According to HSE06 on r2SCAN geometries, an O atom (bonded to 2 In and 2 Zn; 3.92 Å from the defect) at interstitial H (charge -1; as a hydroxyl; nearest metals Zn at 2.4 Å, Ga at 2.5 Å, Ga at 2.5 Å, In at 2.7 Å and Zn at 3.2 Å) in amorphous InGaZnO4 (remark: such values missed their lab check; a learned potential made the glass; metals trap two of the electrons, and in HSE06 such forms are almost never as stable as charge +1; includes a lasting rearrangement of the glass) has a quadrupole coupling C_Q of ¹⁷O of 1.65 MHz.